{"formula": "C3Si2", "sg": "No. 141", "xc": "HSE06 hybrid DFT", "volume [Å³ per atom]": 9.2}
{"formula": "Y2Zr3Zn2", "sg": "No. 160", "xc": "DFT (PBEsol)", "remark": "doubtful: the average over energy may be far from the value at the Fermi level itself, and can even change the other way", "density of states within about 0.2 eV of the Fermi level [states/eV per atom]": 0.579}
{"formula": "InGa4P2As3", "sg": "No. 160", "xc": "r2SCAN meta-GGA", "formation energy [eV per atom]": -0.44}
{"formula": "Ga3B2P5", "sg": "No. 44", "xc": "DFT-LDA", "hole mass (harmonic mean over directions) [m_e]": 0.235}
{"formula": "Na2AsPS4", "sg": "No. 1", "xc": "TASK", "theoretical band gap [eV]": 2.17}
{"formula": "Na2MoO2S2", "sg": "C2/c", "xc": "r2SCAN meta-GGA", "lowest optical phonon at the zone centre (negative if imaginary) [cm⁻¹]": 42.49}
{"formula": "In2GaBSb2As2", "sg": "Pmm2", "xc": "DFT-LDA", "volume [Å³ per atom]": 24.9}
{"formula": "Ba2SrSb2AsP3", "sg": "No. 8", "xc": "MS1", "theoretical band gap [eV]": 0.00}
{"formula": "Sr2Cd4AlInSi2", "sg": "No. 5", "case": "under 1.5 GPa", "xc": "DFT (PBEsol)", "density of states within about 0.2 eV of the Fermi level [states/eV per atom]": 0.224}
{"formula": "Na2InAsI6", "sg": "No. 146", "xc": "PET-OMAD-S (machine-learned potential)", "shear modulus (Hill average) [GPa]": 5.20, "Young's modulus (Hill average) [GPa]": 14.02, "elastic constant C11 [GPa]": 21.05, "elastic constant C12 [GPa]": 11.19, "elastic constant C13 [GPa]": 13.35, "elastic constant C33 [GPa]": 20.34}
{"formula": "Sc3Al2N5", "sg": "No. 139", "xc": "HSE06 hybrid DFT", "theoretical smallest direct gap [eV]": 1.333}
{"formula": "Mg4GeSe5", "sg": "No. 87", "xc": "r2SCAN meta-GGA", "transverse speed of sound in a polycrystal [km/s]": 3.139, "elastic Debye temperature [K]": 375.0}
{"formula": "CaMn2O8", "sg": "No. 164", "xc": "mTASK", "electron effective mass [electron masses]": 2.26}
{"formula": "SnGeSi6", "sg": "No. 25", "case": "under 3 GPa", "xc": "ωB97X", "theoretical band gap [eV]": 5.09}
{"formula": "RbTlSe", "sg": "No. 160", "xc": "r²SCAN+D3(BJ)-ATM", "formation energy [eV per atom]": -0.87}
{"formula": "Sr4GeSI2", "sg": "P2/m", "xc": "DFT (PBEsol)", "lowest optical phonon at the zone centre (negative if imaginary) [cm⁻¹]": 49.56}
{"formula": "Mn5Rh", "sg": "P-62m", "xc": "OFR2", "density of states within about 0.2 eV of the Fermi level [states/eV per atom]": 1.234}
{"formula": "Ra2ZrSnO6", "sg": "No. 225", "case": "+2% isotropic strain within the (001) plane", "xc": "r²SCAN+D3(BJ)", "theoretical smallest direct gap [eV]": 4.143}
{"formula": "FeB-type LaSi", "xc": "DFT (PBEsol)", "density of states within about 0.2 eV of the Fermi level [states/eV per atom]": 0.889, "shear modulus (Hill average) [GPa]": 42.41, "Young's modulus (Hill average) [GPa]": 106.8, "Poisson's ratio (Hill average)": 0.259, "longitudinal speed of sound in a polycrystal [km/s]": 4.824, "transverse speed of sound in a polycrystal [km/s]": 2.752}
{"formula": "Lu2ZrIn", "sg": "No. 123", "case": "keeping the Sc2ZrIn lattice", "xc": "r2SCAN meta-GGA", "lowest optical phonon at the zone centre (negative if imaginary) [cm⁻¹]": 90.57}
{"formula": "Rb2Li2Cd2Se3S", "sg": "C2", "xc": "r2SCAN meta-GGA", "volume [Å³ per atom]": 26.5}
{"formula": "RhNiZn2", "sg": "No. 139", "xc": "HSE06 hybrid DFT", "density of states within about 0.4 eV of the Fermi level [states/eV per atom]": 0.280}
{"formula": "InAl4N2Sb3", "sg": "No. 160", "xc": "SOGGA11", "volume [Å³ per atom]": 21.8}
{"formula": "Cs2BaH4", "sg": "No. 139", "xc": "r2SCAN meta-GGA", "remark": "without LO-TO splitting", "highest zone-center phonon [cm⁻¹]": 1009}